Simulation summary

According to r2SCAN+rVV10, a wurtzite-phase ZnO (0001) layer between two grounded W-terminated WN (0001) contacts (8 cation planes thick, NiAs-type WN strained to fit the film, single domain, planes counted from the interface that the polarization points away from) (remark: not checked against measurements; an interface reacted) has a density of states at the Fermi level in cation plane 1 of 0.14 per eV per cation, a density of states at the Fermi level in cation plane 2 of 0.0072 per eV per cation, a density of states at the Fermi level in cation plane 3 of 0.0030 per eV per cation, a density of states at the Fermi level in cation plane 4 of 0.0047 per eV per cation, a density of states at the Fermi level in cation plane 5 of 0.0090 per eV per cation and a density of states at the Fermi level in cation plane 6 of 0.015 per eV per cation.

At the r2SCAN+rVV10 level, a wurtzite-phase ZnO(0001) layer between two copper (111) contacts held at the same potential (MFM stack with abrupt interfaces, single-domain FE of 8 cation layers, FCC copper strained to the FE lattice, first layer at the contact with P directed away from the metal) (remark: not checked against measurements) shows a density of states at the Fermi level in cation plane 1 of 0.013 per eV per cation, a density of states at the Fermi level in cation plane 2 of 0.0028 per eV per cation, a density of states at the Fermi level in cation plane 3 of 0.0011 per eV per cation, a density of states at the Fermi level in cation plane 4 of 0.00048 per eV per cation, a density of states at the Fermi level in cation plane 5 of 0.00034 per eV per cation and a density of states at the Fermi level in cation plane 6 of 0.0014 per eV per cation.

According to r2SCAN+rVV10, a wurtzite-phase Al₀.₆₇Sc₀.₃₃N(0001) layer between two molybdenum (110) contacts held at the same potential (8 cation planes thick, ordered alloy with zigzag chains of the rarer cation, bcc Mo strained to fit the film, abrupt single-domain model, with 1/3 N added for each outermost cation at its top interface, polarized toward the top interface, planes counted from the interface that the polarization points away from) (remark: not checked against measurements) has a density of states at the Fermi level in cation plane 1 of 0.039 per eV per cation, a density of states at the Fermi level in cation plane 2 of 0.0041 per eV per cation, a density of states at the Fermi level in cation plane 3 of 0.00053 per eV per cation, a density of states at the Fermi level in cation plane 4 of 7.5e-05 per eV per cation, a density of states at the Fermi level in cation plane 5 of 9.5e-05 per eV per cation and a density of states at the Fermi level in cation plane 6 of 0.00056 per eV per cation.

At the r2SCAN+rVV10 level, an MFM capacitor at V = 0 (film: Pca21 Hf₀.₅Zr₀.₅O₂ (001), both electrodes: TiN (111) with Ti termination) (8 cation planes thick, ordered alloy, rock-salt TiN strained to fit the film, abrupt single-domain model, polarization counted from cubic fluorite, with Nb in place of all the outermost cations and 1/2 O added for each outermost cation at its top interface, polarized toward the top interface, planes counted from the interface that the polarization points away from) (remark: not checked against measurements) shows a density of states at the Fermi level in cation plane 1 of 0.20 per eV per cation, a density of states at the Fermi level in cation plane 2 of 0.0096 per eV per cation, a density of states at the Fermi level in cation plane 3 of 0.0011 per eV per cation, a density of states at the Fermi level in cation plane 4 of 0.00010 per eV per cation, a density of states at the Fermi level in cation plane 5 of 0.00015 per eV per cation and a density of states at the Fermi level in cation plane 6 of 0.0013 per eV per cation.

According to r2SCAN+rVV10, a shorted metal-ferroelectric-metal structure of Pca2_1 HfO₂(001) with W(110) as top and bottom electrodes (8 cation planes thick, bcc W strained to fit the film, abrupt single-domain model, polarization counted from cubic fluorite, with 1 O removed for each outermost cation at its top interface, polarized away from the top interface, planes counted from the interface that the polarization points away from) (remark: not checked against measurements) has a density of states at the Fermi level in cation plane 1 of 0.38 per eV per cation, a density of states at the Fermi level in cation plane 2 of 0.015 per eV per cation, a density of states at the Fermi level in cation plane 3 of 0.0012 per eV per cation, a density of states at the Fermi level in cation plane 4 of 9.2e-05 per eV per cation, a density of states at the Fermi level in cation plane 5 of 5.6e-05 per eV per cation and a density of states at the Fermi level in cation plane 6 of 0.00061 per eV per cation.

At the r2SCAN+rVV10 level, a zero-bias junction of w-AlN(0001) with O-terminated RuO₂(101) on both sides (8 cation planes thick, rutile RuO2 strained to fit the film, single domain, polarized from bottom to top, with one N moved from the film's outermost layer into the electrode at the top interface, one per 50 Å², neutral cell, planes counted from the interface that the polarization points away from) (remark: not checked against measurements; an electrode reconstructed) shows a density of states at the Fermi level in cation plane 1 of 0.0087 per eV per cation, a density of states at the Fermi level in cation plane 2 of 0.00076 per eV per cation, a density of states at the Fermi level in cation plane 3 of 8.7e-05 per eV per cation, a density of states at the Fermi level in cation plane 4 of 1.9e-05 per eV per cation, a density of states at the Fermi level in cation plane 5 of 5.2e-05 per eV per cation and a density of states at the Fermi level in cation plane 6 of 0.00052 per eV per cation.

According to r2SCAN+rVV10, a zero-bias junction of w-Al₀.₆₇Sc₀.₃₃N(0001) with Ti-terminated TiN(111) on both sides (8 cation planes thick, ordered alloy with zigzag chains of the rarer cation, rock-salt TiN strained to fit the film, abrupt single-domain model, polarized from bottom to top, with one added N atom in the top electrode, one per 55 Å², neutral cell, planes counted from the interface that the polarization points away from) (remark: not checked against measurements; the electrode is strained by up to 5.6%) has a density of states at the Fermi level in cation plane 1 of 0.076 per eV per cation, a density of states at the Fermi level in cation plane 2 of 0.0088 per eV per cation, a density of states at the Fermi level in cation plane 3 of 0.0010 per eV per cation, a density of states at the Fermi level in cation plane 4 of 0.00013 per eV per cation, a density of states at the Fermi level in cation plane 5 of 0.00022 per eV per cation and a density of states at the Fermi level in cation plane 6 of 0.0010 per eV per cation.

At the r2SCAN+rVV10 level, a shorted capacitor of wurtzite AlN (0001) between W(110) electrodes (8 cation planes thick, bcc W strained to fit the film, abrupt single-domain model, polarized from bottom to top, with one N vacancy in the layer of cation plane 2 from the bottom, one per 42 Å², neutral cell, planes counted from the interface that the polarization points away from) (remark: not checked against measurements) shows a density of states at the Fermi level in cation plane 1 of 0.0097 per eV per cation, a density of states at the Fermi level in cation plane 2 of 0.0016 per eV per cation, a density of states at the Fermi level in cation plane 3 of 0.00014 per eV per cation, a density of states at the Fermi level in cation plane 4 of 1.7e-05 per eV per cation, a density of states at the Fermi level in cation plane 5 of 3.8e-05 per eV per cation and a density of states at the Fermi level in cation plane 6 of 0.00049 per eV per cation.

At the r2SCAN+rVV10 level, a short-circuited capacitor of wurtzite Al₀.₆₇Sc₀.₃₃N (0001) between a W(110) bottom electrode and an Al(111) top electrode (8 cation planes thick, ordered alloy with zigzag chains of the rarer cation, bcc W and fcc Al strained to fit the film, abrupt single-domain model, polarized away from the top interface, planes counted from the interface that the polarization points away from) (remark: not checked against measurements; an electrode reconstructed) shows a density of states at the Fermi level in cation plane 1 of 0.027 per eV per cation, a density of states at the Fermi level in cation plane 2 of 0.0030 per eV per cation, a density of states at the Fermi level in cation plane 3 of 0.00042 per eV per cation, a density of states at the Fermi level in cation plane 4 of 9.5e-05 per eV per cation, a density of states at the Fermi level in cation plane 5 of 0.00024 per eV per cation and a density of states at the Fermi level in cation plane 6 of 0.0013 per eV per cation.

According to r2SCAN+rVV10, a shorted BaTiO₃-based FeCAP (P4mm phase, (001) orientation) with Pt(001) electrodes (25 cation monolayers, BaO terminal planes, fcc Pt electrodes at the film's in-plane lattice, atomically sharp monodomain model, planes counted starting at the interface from which P points away) (remark: not checked against measurements) has a density of states at the Fermi level in cation plane 1 of 0.013 per eV per cation, a density of states at the Fermi level in cation plane 2 of 0.025 per eV per cation, a density of states at the Fermi level in cation plane 3 of 0.00031 per eV per cation, a density of states at the Fermi level in cation plane 4 of 0.0017 per eV per cation, a density of states at the Fermi level in cation plane 5 of 1.2e-05 per eV per cation and a density of states at the Fermi level in cation plane 6 of 0.00013 per eV per cation.

According to r2SCAN+rVV10, a shorted capacitor of polar (Pca21) ZrO2 (001) between Co-ended CoSi2(001) electrodes (8 cation planes thick, fluorite-type CoSi2 strained to fit the film, abrupt single-domain model, polarization counted from cubic fluorite, polarized from bottom to top, with one O moved from the film's outermost layer into the electrode at the top interface, one per 53 Å², neutral cell, planes counted from the interface that the polarization points away from) (remark: not checked against measurements) has a density of states at the Fermi level in cation plane 1 of 0.043 per eV per cation, a density of states at the Fermi level in cation plane 2 of 0.0029 per eV per cation, a density of states at the Fermi level in cation plane 3 of 0.00024 per eV per cation, a density of states at the Fermi level in cation plane 4 of 2e-05 per eV per cation, a density of states at the Fermi level in cation plane 5 of 5.9e-05 per eV per cation and a density of states at the Fermi level in cation plane 6 of 0.00068 per eV per cation.